Simulation summary

MACE-MPA-0 (machine-learned potential) predicts that trigonal CoAl2 (P-3m1, #164) (under 4 GPa pressure) has a lowest zone-centre optic mode frequency (negative when imaginary) of 172.3 cm⁻¹.

rev-vdW-DF2 predicts that tetragonal LaRhGe3 (I4mm, #107) has a mean atomic volume of 20.6 Å³/atom.